First-principles data

With PBEsol on HSE06 geometries, we obtain for Zr on Hf's site next to a vacancy of O in HfO2 in Pca21 (charge +1, spin 1/2, on the O site with 3 Hf at a mean 2.10 Å, about C1 symmetry, nucleus: O with 4 Hf at 2.09 to 2.34 Å, 4.46 Å from the atom with the most spin) (remark: the electron may be partly the host's own) an a_iso(¹⁷O) of -11.0 MHz, a ¹⁷O anisotropic HFCC A_aniso (A∥ = A_iso + 2A_aniso) of -3.77 MHz and a net spin within the atom's Voronoi cell of 0.062 electrons.
Calculations on a nearest-neighbor Ga_Zr–Nb_Zr pair in monoclinic zirconia in #14 (charge +1, spin 1/2, about C1 symmetry, nucleus: O with 1 Ga at 1.91 Å and 2 Zr at 2.04 to 2.15 Å, 2.74 Å from the atom with the most spin) with PBEsol on HSE06 geometries (remark: a lower, rearranged state exists) yield an a_iso(¹⁷O) of -4.11 MHz, a ¹⁷O anisotropic HFCC A_aniso (A∥ = A_iso + 2A_aniso) of -9.46 MHz, a quadrupolar coupling constant χ of oxygen-17 of -1.91 MHz and a net spin within the atom's Voronoi cell of 0.059 electrons.
Calculations on a nearest-neighbor La_Al–Zr_Al pair in α-alumina in #167 (charge -1, spin 1, about C1 symmetry, nucleus: O with 3 Al at 1.82 to 2.02 Å and 1 La at 2.42 Å, 3.35 Å from the atom with the most spin) with r2SCAN on HSE06 geometries (remark: in a test radical the isotropic part was over 25% off the all-electron value) yield an a_iso(¹⁷O) of -7.13 MHz and a ¹⁷O anisotropic HFCC A_aniso (A∥ = A_iso + 2A_aniso) of -1.70 MHz.
Calculations on a nearest-neighbor P_Si–Si_Hf pair in hafnon (hafnium silicate) (charge 0, spin 1/2, about C1 symmetry, nucleus: O with 2 Si at 1.66 to 1.78 Å and 1 Hf at 2.36 Å, 1.78 Å from the atom with the most spin) with DD-PBE0 on HSE06 geometries yield an a_iso(¹⁷O) of -98.7 MHz, a ¹⁷O anisotropic HFCC A_aniso (A∥ = A_iso + 2A_aniso) of -7.97 MHz, a quadrupolar coupling constant χ of oxygen-17 of -4.95 MHz and a net spin within the atom's Voronoi cell of 0.054 electrons.
With r2SCAN on HSE06 geometries, we obtain for a nearest-neighbor Al_Zr–F_O pair in HfZrO4 (HZO) in #7 (polar orthorhombic phase, Hf and Zr in alternate (001) planes, charge +1, spin 1/2, on the O site with 2 Hf and 1 Zr at a mean 2.11 Å, about C1 symmetry, nucleus: O with 1 Al at 1.97 Å, 1 Zr at 2.08 Å, 1 Hf at 2.23 Å and 1 O at 2.27 Å, 2.27 Å from the atom with the most spin) (remark: a lower, rearranged state exists; in a test radical the isotropic part was over 25% off the all-electron value) an a_iso(¹⁷O) of -64.1 MHz and a ¹⁷O anisotropic HFCC A_aniso (A∥ = A_iso + 2A_aniso) of -44.9 MHz.
Calculations on a nearest-neighbor F_O–Vac_O pair in ZrSiO4 (zirconium silicate) in #141 (charge 0, spin 1/2, about Cs symmetry, nucleus: O with 1 Si at 1.63 Å and 2 Zr at 2.14 to 2.26 Å, 3.05 Å from the atom with the most spin, mean of 2 alike) with DD-PBE0 on HSE06 geometries (remark: this charge is never the stable one) yield an a_iso(¹⁷O) of -23.8 MHz, a ¹⁷O anisotropic HFCC A_aniso (A∥ = A_iso + 2A_aniso) of -5.39 MHz and a net spin within the atom's Voronoi cell of 0.049 electrons.
Calculations on the Zr_La defect in A-type lanthanum oxide (charge 0, spin 1/2, about Cs symmetry, nucleus: O with 1 Zr at 2.15 Å and 3 La at 2.32 to 2.37 Å, 2.15 Å from the atom with the most spin) with DD-PBE0 on HSE06 geometries (remark: this charge is never the stable one) yield an a_iso(¹⁷O) of -6.22 MHz, a ¹⁷O anisotropic HFCC A_aniso (A∥ = A_iso + 2A_aniso) of -6.05 MHz and a net spin within the atom's Voronoi cell of 0.072 electrons.
With DD-PBE0 on HSE06 geometries, we obtain for a nearest-neighbor N_O–Zn_Ga pair in β-gallium oxide in #12 (charge +2, spin 1, on the Ga site with 4 O at a mean 1.84 Å and the O site with 3 Ga at a mean 1.91 Å, about C1 symmetry, nucleus: O with 3 Ga at 1.85 to 1.94 Å, 2.68 Å from the atom with the most spin) (remark: the ground state is unsure) an a_iso(¹⁷O) of -4.16 MHz, a ¹⁷O anisotropic HFCC A_aniso (A∥ = A_iso + 2A_aniso) of -2.55 MHz, a quadrupolar coupling constant χ of oxygen-17 of 5.52 MHz and a net spin within the atom's Voronoi cell of 0.029 electrons.
With PBEsol on HSE06 geometries, we obtain for Au on Ti's site in tetragonal SrTiO3 in I4/mcm (charge 0, spin 1/2, about C1 symmetry, nucleus: O with 1 Au at 1.98 Å, 1 Ti at 2.00 Å and 3 Sr at 2.59 to 2.84 Å, 1.98 Å from the atom with the most spin, mean of 2 alike) (remark: this charge is never the stable one; some of the distortion may be the host's own) an a_iso(¹⁷O) of -11.4 MHz, a ¹⁷O anisotropic HFCC A_aniso (A∥ = A_iso + 2A_aniso) of -4.55 MHz, a quadrupolar coupling constant χ of oxygen-17 of -8.35 MHz and a net spin within the atom's Voronoi cell of 0.026 electrons.
With r2SCAN on HSE06 geometries, we obtain for the Mn_Ti defect in anatase titanium dioxide in #141 (charge +1, spin 2, about Cs symmetry, nucleus: O with 1 Mn at 1.88 Å and 2 Ti at 1.95 Å, 1.88 Å from the atom with the most spin) (remark: a lower, rearranged state exists; a state with opposed spins is lower; the ground state is unsure; in a test radical the isotropic part was over 25% off the all-electron value) an a_iso(¹⁷O) of -0.90 MHz and a ¹⁷O anisotropic HFCC A_aniso (A∥ = A_iso + 2A_aniso) of 2.07 MHz.
Calculations on a nearest-neighbor Li_Mg–Vac_Mg pair in MgO (magnesium oxide) (charge 0, spin 1/2, about C2v symmetry, nucleus: O with 5 Mg at 2.00 to 2.06 Å, 3.07 Å from the atom with the most spin, mean of 2 alike) with r2SCAN on HSE06 geometries (remark: in a test radical the isotropic part was over 25% off the all-electron value) yield an a_iso(¹⁷O) of -5.63 MHz and a ¹⁷O anisotropic HFCC A_aniso (A∥ = A_iso + 2A_aniso) of -4.73 MHz.
With PBEsol on HSE06 geometries, we obtain for a nearest-neighbor F_O–Si_Ge pair in alpha-quartz germanium dioxide in #152 (charge 0, spin 1/2, about C1 symmetry, nucleus: O with 1 Si at 1.62 Å and 1 Ge at 1.75 Å, 3.49 Å from the atom with the most spin) (remark: this charge is never the stable one) an a_iso(¹⁷O) of -9.58 MHz, a ¹⁷O anisotropic HFCC A_aniso (A∥ = A_iso + 2A_aniso) of -0.43 MHz, a quadrupolar coupling constant χ of oxygen-17 of -6.53 MHz and a net spin within the atom's Voronoi cell of 0.009 electrons.
With DD-PBE0 on HSE06 geometries, we obtain for Os on In's site in bixbyite In2O3 in Ia-3 (charge +3, spin 1, on the In site with 6 O at a mean 2.19 Å, about C2 symmetry, nucleus: O with 1 Os at 2.08 Å and 3 In at 2.16 to 2.30 Å, 2.08 Å from the atom with the most spin, mean of 2 alike) an a_iso(¹⁷O) of 1.89 MHz, a ¹⁷O anisotropic HFCC A_aniso (A∥ = A_iso + 2A_aniso) of -2.48 MHz, a quadrupolar coupling constant χ of oxygen-17 of -2.84 MHz and a net spin within the atom's Voronoi cell of 0.027 electrons.
Calculations on a K-on-Zn substitution in wurtzite ZnO in #186 (charge 0, spin 1/2, about Cs symmetry, nucleus: O with 3 Zn at 2.04 to 2.07 Å and 1 K at 2.39 Å, with the most spin) with PBEsol on HSE06 geometries (remark: another electronic state than HSE06's) yield an a_iso(¹⁷O) of -14.5 MHz, a ¹⁷O anisotropic HFCC A_aniso (A∥ = A_iso + 2A_aniso) of -40.7 MHz, a quadrupolar coupling constant χ of oxygen-17 of -1.02 MHz and a net spin within the atom's Voronoi cell of 0.287 electrons.
With r2SCAN on HSE06 geometries, we obtain for a nearest-neighbor Ge_Y–N_O pair in cubic yttrium oxide in #206 (charge +1, spin 1/2, on the Y site with 6 O at a mean 2.28 Å, about C1 symmetry, nucleus: O with 1 Ge at 1.83 Å and 3 Y at 2.38 to 2.48 Å, 2.84 Å from the atom with the most spin) (remark: in a test radical the isotropic part was over 25% off the all-electron value) an a_iso(¹⁷O) of -6.17 MHz and a ¹⁷O anisotropic HFCC A_aniso (A∥ = A_iso + 2A_aniso) of -4.24 MHz.
Calculations on a nearest-neighbor Zr_Si–O_i pair in α-quartz silica (charge +1, spin 1/2, about C1 symmetry, nucleus: O with 1 O at 1.31 Å and 1 Zr at 2.32 Å, part of the defect and with the most spin) with r2SCAN on HSE06 geometries (remark: in a test radical the isotropic part was over 25% off the all-electron value) yield an a_iso(¹⁷O) of -80.6 MHz and a ¹⁷O anisotropic HFCC A_aniso (A∥ = A_iso + 2A_aniso) of -108 MHz.
Calculations on the Ag_Sn defect in rutile tin dioxide (charge 0, spin 1/2, about C2h symmetry, nucleus: O with 1 Ag at 2.03 Å and 2 Sn at 2.07 to 2.09 Å, 2.03 Å from the atom with the most spin, mean of 2 alike) with r2SCAN on HSE06 geometries (remark: in a test radical the isotropic part was over 25% off the all-electron value) yield an a_iso(¹⁷O) of -17.0 MHz and a ¹⁷O anisotropic HFCC A_aniso (A∥ = A_iso + 2A_aniso) of -6.18 MHz.